HfO2(-111) (monoclinic, clean surface), Si atom (in C3H9Si; bonded to 3 C, and to O of the surface) of reacted SiMe3(NHSiMe3) (split into C3H9Si (on O) and C3H10NSi (on Hf)), adsorbate coverage of 0.76 per nm²; PBEsol ΔSCF on r²SCAN+rVV10 geometries (remark: not checked against measurements; other products may be lower); core-level Si 2p3/2 binding-energy shift (relative to Si bonded to N and 3 C in gaseous SiMe3(NHSiMe3)): 0.22 eV